Within DFT (r2SCAN), BAl2N3 [Cc] is found to have a density of 3.366 g/cm3, a mean NN distance of 1.689 angstrom, a cell length a of 5.032 angstrom, a unit cell dimension b of 8.808 angstrom, a lattice constant c of 5.006 angstrom and a β (conventional cell) of 108.2 deg. Within DFT (r2SCAN), the zinc aluminum tin arsenide ZnAl₂SnAs₄ [I4̄2m] is found to have a computed Eg of 1.3 eV. Within DFT (PBEsol), Ge₂Si [P3m1] (-2.25% biaxial strain parallel to (0001)) is found to have an E(ε) − E(0) of 13.48 meV per atom and a mean in-plane stress (negative in compression) of -4.569 GPa. Within DFT (PBEsol), In5N2PAs2 [R3m] (+2.4% biaxial strain in the (0001) plane) is found to have a mean density of states in a window of roughly ±0.2 eV centred on EF of 0.089 states/eV per atom, an E(ε) − E(0) of 9.996 meV per atom and a mean in-plane stress (negative in compression) of 2.870 GPa.